First-principles data

| Formula | Symmetry | Theory | Remark | Formation energy per atom [eV/atom] |
|---|---|---|---|---|
| Co2Ni3Pd3 | P2/m | MACE-MPA-0 (machine-learned potential) | - | 0.05 |
| Ba2Fe3CuGa10 | Cm | PBEsol | - | -0.25 |
| Ni10Au2In3Co | Pmmm | HSE06 | doubtful: it includes the strain energy of another functional's geometry | -0.08 |
| Cd2V2O7 | C2/m | SCAN | doubtful: it includes the strain energy of another functional's geometry | -2.18 |
| NbMo4 | I4/m | HSE06 | doubtful: it includes the strain energy of another functional's geometry | -0.08 |
| TiRuRhAl | F-43m | PET-OMAD-S (machine-learned potential) | - | -0.95 |
| TaNbP2 | Pc | SevenNet-l3i5+D3(BJ) (machine-learned potential) | - | -1.05 |
| Ta4Ag7PdCu4 | I4mm | r²SCAN | - | 0.19 |
| Fe2Co3PtNi2 | Cmmm | PBEsol | - | -0.06 |
| ordered NbMo0.75W0.25B | Cm | PET-MAD-S 1.6 (machine-learned potential) | - | -0.56 |
| In4AlGa7P6As6 | P1 | PBEsol | - | -0.27 |
| CaAu3Zn3 | P6_3/m | PET-OMat-S (machine-learned potential) | - | -0.38 |